{"formula": "BeZn2Se3", "sg": "#36", "xc": "r2SCAN", "magnetic moment per atom [Bohr magnetons per atom]": 0.00}
{"formula": "Zr5CuSn3", "sg": "P63/mcm", "xc": "r2SCAN", "magnetic moment per atom [Bohr magnetons per atom]": 0.00}
{"formula": "Ni4NdCaP4", "sg": "#123", "xc": "r2SCAN", "remark": "4f moments left out", "magnetic moment per atom [Bohr magnetons per atom]": 0.00}
{"formula": "Mg3LuCaLiN4", "sg": "#6", "xc": "r2SCAN", "magnetic moment per atom [Bohr magnetons per atom]": 0.00}
{"formula": "MoHf15Mg15NaB64", "sg": "#191", "xc": "PBEsol", "magnetic moment per atom [Bohr magnetons per atom]": 0.00}
{"formula": "ZrMgCl6", "sg": "#163", "xc": "r²SCAN+rVV10", "magnetic moment per atom [Bohr magnetons per atom]": 0.00}
{"formula": "WSm6O12", "sg": "#148", "xc": "HSE06", "remark": "4f moments left out", "magnetic moment per atom [Bohr magnetons per atom]": 0.00}
{"formula": "Cu6AgO8", "sg": "#31", "xc": "r2SCAN", "remark": "the magnetic order is undecided", "magnetic moment per atom [Bohr magnetons per atom]": 0.07}
{"formula": "Fe4Lu3TbSi8", "sg": "#25", "xc": "r2SCAN", "remark": "4f moments left out", "magnetic moment per atom [Bohr magnetons per atom]": 0.00}
{"formula": "Y2Sc2O6H2Se", "sg": "#38", "xc": "vdW-DF-cx", "magnetic moment per atom [Bohr magnetons per atom]": 0.00}
{"formula": "Mg7AlO7", "sg": "P4/mmm", "xc": "r2SCAN", "magnetic moment per atom [Bohr magnetons per atom]": 0.00}
{"formula": "Bi2K4H", "sg": "#135", "xc": "r2SCAN", "remark": "the magnetic order is undecided", "magnetic moment per atom [Bohr magnetons per atom]": 0.14}
{"formula": "CuPS", "sg": "#198", "xc": "r2SCAN", "magnetic moment per atom [Bohr magnetons per atom]": 0.00}
{"formula": "Zn12ScZrTi4O7N11", "sg": "Pm", "xc": "HSE06", "magnetic moment per atom [Bohr magnetons per atom]": 0.00}
{"formula": "Ti3La2O9", "sg": "#10", "xc": "r2SCAN", "magnetic moment per atom [Bohr magnetons per atom]": 0.00}
{"formula": "Th3CN2", "sg": "#164", "xc": "r2SCAN", "magnetic moment per atom [Bohr magnetons per atom]": 0.00}
{"formula": "Lu16Ti15TeO56", "sg": "R-3m", "xc": "r2SCAN", "magnetic moment per atom [Bohr magnetons per atom]": 0.00}
{"formula": "Co3FeGe4", "sg": "#146", "xc": "r2SCAN", "magnetic moment per atom [Bohr magnetons per atom]": 0.38}
{"formula": "stannite-type CdCu2SiTe4", "xc": "HSEsol", "magnetic moment per atom [Bohr magnetons per atom]": 0.00}
{"formula": "Cu3AsS4", "sg": "I-42m", "xc": "HSE06+D3", "magnetic moment per atom [Bohr magnetons per atom]": 0.00}
{"formula": "Pd5YLaSi2", "sg": "#123", "xc": "r2SCAN", "magnetic moment per atom [Bohr magnetons per atom]": 0.00}
{"formula": "CdTe", "sg": "#136", "xc": "r²SCAN+rVV10", "magnetic moment per atom [Bohr magnetons per atom]": 0.00}
{"formula": "Nb5Ru3O16", "sg": "#35", "xc": "r2SCAN", "remark": "the magnetic order is undecided", "magnetic moment per atom [Bohr magnetons per atom]": 0.04}
{"formula": "Hf4CaCN4", "sg": "#166", "xc": "PBEsol", "magnetic moment per atom [Bohr magnetons per atom]": 0.00}